DFT results

| Compound | System | Theory | Remark | Orders of magnitude by which uptake on Mo(110) is faster than on Si₃N₄ at 150 °C | Orders of magnitude by which uptake on Mo(110) is faster than on Si₃N₄ at 250 °C | Orders of magnitude by which uptake on Mo(110) is faster than on Si₃N₄ at 350 °C |
|---|---|---|---|---|---|---|
| bare Mo(110) versus amorphous Si₃N₄ with 4.3 NH₂ and 4.3 NH per nm² | initial uptake of bis(acetylacetonato)dioxomolybdenum after the inhibitor (dimethylamino)trimethylsilane (100 Pa; a layer with a one-molecule gap in each cell wherever it stays), precursor partial pressure 10 Pa | transition-state theory on r²SCAN+rVV10 (no better than guessing on published processes) | this method missed its lab check on sticking probabilities; first steps on ideal surfaces, not a film's selectivity; one patch of a glass that a learned potential made; the slab has a lower form; this approach missed its lab check on selectivity; uptake on Mo(110) may be too high; uptake on Si3N4 may be too low | 1.2 | 2.2 | 3.0 |